## SrCd$_2$Br$_6$·8H$_2$O in P2$_1$2$_1$2
r2SCAN+rVV10 results
average Sr Bader charge: 1.72 e
average Cd Bader charge: 1.09 e
average O Bader charge: -1.26 e
average H Bader charge: 0.62 e
average Br Bader charge: -0.62 e

## Zn$_3$V$_4$(PO$_4$)$_6$ in P$\bar{1}$
r2SCAN+U shifted to the HSE06 gap results
real part of the refractive index at 589 nm with the electric field 42° off the a axis: 1.78
refractive index at 589 nm at 30° to the c axis: 1.82
refractive index at 589 nm in a direction 18° from the b axis: 1.83

## Rb$_2$NaWF$_6$ in Fm$\bar{3}$m
r2SCAN+U results
spin splitting between the valence band edges: 3.90 eV
opposite-spin CBM relative to the overall CBM: 0.41 eV

## Na$_2$PbUO$_6$ in R3
r²SCAN results
density-of-states mass of conduction electrons: 2.2 mₑ
N$_C$ (300 K): 8.4e+19 per cm³
ΔE to next CB: 0.15 eV
hole eff. mass: 1.1 mₑ
valence band DOS mass: 3.3 mₑ
VB effective density of states at 300 K: 1.5e+20 per cm³